DFT-r2SCAN run on CuF6Ti [P-1, triclinic] finished: shear modulus = 24.9 GPa, Young's modulus = 55.2 GPa, Poisson ratio = 0.11, density = 3.70 g/cm³, hydrostatic bulk modulus = 18.5 GPa, universal anisotropy index = 3.1
DFT-r2SCAN run on Cr3MoV4 [Pmmm, orthorhombic] finished: field gradient Vzz (Mo) = -2.63 ×10²¹ V/m², field gradient's asymmetry (Mo) = 0.72, quadrupole coupling size (Mo) = 1.40 MHz, highest NQR line (Mo) = 0.387 MHz
r²SCAN+rVV10 run on C14H14B2N2NiO8S4 [P-1, triclinic] finished: energy above hull = 224 meV/atom, cohesive energy = 5.03 eV/atom, density = 1.90 g/cm³
r²SCAN+rVV10 run on K4EuP2S8 [Ibam] finished: distance to the next valence band of its spin = 0.00 eV, distance to the valence top of the other spin = 2.48 eV
r²SCAN+rVV10 run on CuTeSe4 [P2/c] finished: interband ε2 (0.5 eV) = 28, interband ε2 (0.75 eV) = 15, interband ε2 (1 eV) = 9.5, interband ε2 (1.25 eV) = 16, interband ε2 (1.5 eV) = 18, interband ε2 (2 eV) = 18
r²SCAN+U run on Np2O7Rb2Sr [I4/mmm, tetragonal] finished: calculated band gap = 1.33 eV
DFT-r2SCAN run on Mg2VPd8 [C2/m] finished: mean Bader basin volume (Mg) = 5.5 Å³, mean Bader basin volume (V) = 10.3 Å³, mean Bader basin volume (Pd) = 18.1 Å³
DFT-r2SCAN run on La6NRu2 [P21/c, monoclinic] finished: states at the Fermi level = 0.76 per eV per atom
DFT-r2SCAN run on Fe7Pt [Im-3m] finished: nearest neighbours (Fe–Fe) = 2.52 Å, nearest neighbours (Fe–Pt) = 2.52 Å
DFT-r2SCAN run on InY3 [P63/mmc, hexagonal] (remark: metallic, and in good metals electrons carry most of the heat) finished: bulk over shear modulus = 1.68, longitudinal sound speed = 4.09 km/s, transverse sound speed = 2.35 km/s, mean sound speed = 2.61 km/s, Debye temperature = 253 K, minimum lattice thermal conductivity = 0.52 W/(m K)
r²SCAN+U shifted to the HSE06 gap run on Br6CeCs2Li elpasolite finished: onset of direct absorption at 10 per μm = 7.09 eV, direct absorption at 589 nm = 0.00 per μm, efficiency of an ideal solar cell 0.5 μm thick by direct absorption = 0.0 %
DFT-r2SCAN run on CuInPdZr [F-43m, cubic] finished: volume = 17.1 Å³/atom
DFT-r2SCAN run on B2In5Pt6 [P-62m, hexagonal] finished: shear modulus = 57.3 GPa, Young's modulus = 152 GPa, Poisson ratio = 0.33, density = 13 g/cm³, hydrostatic bulk modulus = 146 GPa, universal anisotropy index = 0.49
DFT-r2SCAN run on EuKO8Se2 [P-1, triclinic] finished: effective density of valence states at 300 K = 9.4e+20 per cm³, distance to the next valence band of its spin = 0.00 eV, distance to the valence top of the other spin = 0.09 eV
DFT-r2SCAN run on Hf2NTi [Immm, orthorhombic] finished: quadrupole coupling size (Ti) = 49.1 MHz, highest NQR line (Ti) = 10.5 MHz, field gradient Vzz (N) = -1.75 ×10²¹ V/m², field gradient's asymmetry (N) = 0.16, quadrupole coupling size (N) = 0.866 MHz, highest NQR line (N) = 0.684 MHz
DFT-r2SCAN run on CFSr [C2/m, monoclinic] finished: bulk modulus = 57 GPa
r²SCAN+rVV10 run on C14H12BrNO2 [Pc] finished: hole mass (along b) = 2.1 m_e
DFT-r2SCAN run on BiCaPt [P63mc, hexagonal] finished: resistivity times mean free path along worst axis = 17.5 ×10⁻¹⁶ Ω m²
DFT-r2SCAN run on Al2SiU [P4/mmm, tetragonal] finished: calculated band gap with spin-orbit coupling = 0.00 eV
DFT-r2SCAN run on CeLaN4Y2 [P2/m, monoclinic] finished: plasma frequency = 2.12 eV, rms Fermi velocity = 2.64 ×10⁵ m/s, resistivity times mean free path = 42.6 ×10⁻¹⁶ Ω m², lowest plasma frequency = 2.07 eV, highest plasma frequency = 2.17 eV, resistivity times mean free path along best axis = 36.7 ×10⁻¹⁶ Ω m²
r²SCAN+rVV10 run on C8H8O4F2 [P-1] finished: gap slope with pressure = -54.6 meV/GPa, calculated gap slope with log volume = 0.86 eV, calculated least direct gap slope with log volume = 0.75 eV, hydrostatic bulk modulus = 15.8 GPa
DFT-HSE06 run on Co2NbTe3 [P21/m, monoclinic] finished: calculated band gap = 0.00 eV
DFT-r2SCAN run on HfNiSc2 [Cmcm, orthorhombic] finished: colour CIELAB (L*) = 77, colour CIELAB (a*) = 0.00, colour CIELAB (b*) = 0.00, colour CIELAB (C*) = 0.00
r²SCAN+U run on Co3F12Na5 [P-62m, hexagonal] finished: magnetisation = 0.49 T, spin polarisation at Fermi level = -100 %
DFT-r2SCAN run on Fe3IrPt4 [Pmma, orthorhombic] finished: states at Fermi level with spin-orbit coupling = 0.54 per eV per atom, cohesive energy with spin-orbit coupling = 5.33 eV/atom
DFT-r2SCAN run on Al9Y11Zn4 [Cmmm, orthorhombic] finished: absorption of a small sphere in water (400 to 700 nm) = 14 μm²/μm³, absorption of a small sphere in water (700 to 1350 nm) = 4.7 μm²/μm³
DFT-r2SCAN run on BaO3Se [Pnma, orthorhombic] finished: mean Bader basin volume (Ba) = 24.3 Å³, mean Bader basin volume (Se) = 14.7 Å³, mean Bader basin volume (O) = 16.2 Å³
DFT-r2SCAN run on LiCe4S5 [I4/m] finished: volume = 23.8 Å³/atom
r²SCAN+rVV10 run on Br5P [Pbcm, orthorhombic] finished: hole density of states mass = 4.6 m_e, effective density of valence states at 300 K = 2.5e+20 per cm³, distance to the next valence band = 0.00 eV
r²SCAN+rVV10 run on Au2BaSiTe4 [I-42m, tetragonal] finished: band centre from the Fermi level (filled shells, Te 5s) = -11.97 eV, electrons per atom (filled shells, Te 5p) = 4.6, band centre from the Fermi level (filled shells, Te 5p) = -3.56 eV
r²SCAN+U run on O8W3 [P2/c, monoclinic] finished: volume = 12.2 Å³/atom
DFT-r2SCAN run on BaGe2MgPd [I-4m2, tetragonal] finished: colour CIELAB (L*) = 72, colour CIELAB (a*) = 1, colour CIELAB (b*) = -3, colour CIELAB (C*) = 3